Computed values

| crystal | space group | method | remark | result |
|---|---|---|---|---|
| YFeAl₄ | Pmma, no. 51 | DFT (r2SCAN) | With all its spins parallel, the crystal lies 33 meV per spin above this order in r2SCAN, which is far less than in the model. So its spins don't follow the model, and none of these values can be relied on | mean spins with what they induce (Fe) 0.86 μB |
| V2WTe6 | C2/m | DFT (r2SCAN) | - | mean spins with what they induce (V) 1.15 μB |
| MnTi(SO4)3 | R3c | r2SCAN+U | - | mean spins with what they induce (Mn) 5 μB |
| CoAlW₂O₈ | P1̄, no. 2 | DFT (r2SCAN) | - | mean spins with what they induce (Co) 2.75 μB |
| Sc₂Ru₃Zn | R3̄m, no. 166 | DFT (r2SCAN) | - | mean spins with what they induce (Ru) 0.53 μB |
| TiCoCuGa | F4̄3m, no. 216 | DFT (r2SCAN) | - | mean spins with what they induce (Co) 1.14 μB |
| NaCoPO₄ | P2₁/c, no. 14 | r2SCAN+U | - | mean spins with what they induce (Co) 3 μB |
| Ba₃CoSb₂O₉ | P3̄m1, no. 164 | r2SCAN+U | - | mean spins with what they induce (Co) 3 μB |
| Tm₂Fe₂Si₂C | C2/m, no. 12 | DFT (r2SCAN) | With all its spins parallel, the crystal lies 23 meV per spin above this order in r2SCAN, which is far less than in the model. So its spins don't follow the model, and none of these values can be relied on | mean spins with what they induce (Fe) 1.21 μB |
| Sc₆FeTe₂ | P6̄2m, no. 189 | DFT (r2SCAN) | - | mean spins with what they induce (Fe) 2.06 μB |
| Na₂V(CO₃)(PO₄) | P2₁, no. 4 | r2SCAN+U | - | mean spins with what they induce (V) 2 μB |
| AgCuSbO₄ | Imma, no. 74 | r2SCAN+U | - | mean spins with what they induce (Cu) 1 μB |
| Sr₂GdO₄ | Pbam, no. 55 | DFT (r2SCAN) | - | mean spins with what they induce (Gd) 5.99 μB |
| Mn(N₂H₄)(SO₄) | Pccn, no. 56 | DFT (r2SCAN) | - | mean spins with what they induce (Mn) 5 μB |
| MnAl₂Se₃S | P1, no. 1 | DFT (r2SCAN) | - | mean spins with what they induce (Mn) 5 μB |
| CaAg₂NiF₆ | Pmmn, no. 59 | r2SCAN+U | - | mean spins with what they induce (Ni) 2 μB |
| Rb2Cu2CrS4 | P42/mcm | DFT (r2SCAN) | - | mean spins with what they induce (Cr) 2 μB |
| AgIrTeO6 | P-31c | DFT (r2SCAN) | - | mean spins with what they induce (Ir) 1.79 μB |
| Tl3CaMn2Cl9 | P-3m1 | r2SCAN+U+rVV10 | - | mean spins with what they induce (Mn) 5 μB |
| TaCoNiZn | F4̄3m, no. 216 | DFT (r2SCAN) | - | mean spins with what they induce (Co) 1.98 μB |
| Ni₂Ge(BO₃)₂ | R3̄, no. 148 | r2SCAN+U+rVV10 | - | mean spins with what they induce (Ni) 2 μB |
| GaCrAsO6 | P42nm | r2SCAN+U | - | mean spins with what they induce (Cr) 2 μB |
| K₂MoF₅ | C2/c, no. 15 | r2SCAN+U | - | mean spins with what they induce (Mo) 3 μB |
| CaMn₂O₄ | P1̄, no. 2 | DFT (r2SCAN) | - | mean spins with what they induce (Mn) 3.93 μB |
| AgCrF4 | Pmna | r2SCAN+U | - | mean spins with what they induce (Cr) 3 μB |
| CrHfTiO₆ | P4₂nm, no. 102 | r2SCAN+U | - | mean spins with what they induce (Cr) 2 μB |
| Li₄CrTaO₆ | C2, no. 5 | r2SCAN+U | - | mean spins with what they induce (Cr) 3 μB |
| La₂Fe₂O₃S₂ | I4/mmm, no. 139 | DFT (r2SCAN) | - | mean spins with what they induce (Fe) 4 μB |
| Sc₄CoNi₂Pt | R3̄m, no. 166 | DFT (r2SCAN) | With all its spins parallel, the crystal lies 95 meV per spin above this order in r2SCAN, which is far more than in the model. So its spins don't follow the model, and none of these values can be relied on | mean spins with what they induce (Co) 1.21 μB |
| CoPdPt2O6 | Cmmm | r2SCAN+U | - | mean spins with what they induce (Co) 3 μB |
| cotunnite-type EuCl₂ | - | r2SCAN+U | - | mean spins with what they induce (Eu) 6.98 μB |
| KIrCl₆ | C2/c, no. 15 | r2SCAN+rVV10 | - | mean spins with what they induce (Ir) 2 μB |